Simulation summary

HSE06 ΔSCF on r2SCAN geometries predicts that a Zn atom (neighbours O at 1.94, 2.02 and 2.03 Å; H at 1.65 Å; nearest metal Zn at 2.87 Å; 1.65 Å from the defect) at interstitial H (charge -1; as H on metal; nearest metals Zn at 1.7 Å, In at 1.8 Å, Zn at 2.6 Å, Zn at 3.1 Å and Ga at 3.2 Å) in amorphous mixed oxide of indium, gallium and zinc in the atomic proportions 5:1:3 (remark: not checked against measurements; a learned potential made the glass; usually not the lowest form at this charge; without the cell's charged background, about 0.2 eV higher per unit of positive charge) has a ΔBE(Zn 2p) relative to the Zn mean in the defect-free film of -0.07 eV.

DD-r2SCAN predicts that a vacancy of Hf in monoclinic HfO2 in P21/c (net spin 1 μB at charge +1 and 0 μB at charge 0) (remark: the same atoms are lower as another defect; the carrier changes its orbital on the way; the host also self-traps holes; such barriers missed their lab check, and real ones can be far lower) has a Marcus hole-capture barrier, q = 0 of 0.00 eV.

RPBE gives (10-11)[1-210] symmetric tilt grain boundary in hcp Hf (remark: the same calculation in r2SCAN missed its lab check; sensitive to the k-points) a grain boundary formation energy of 0.169 J/m2.

PBEsol gives the Σ21 (111) twist grain boundary in rock-salt MgO (remark: not checked against measurements) a grain boundary formation energy of 1.351 J/m2.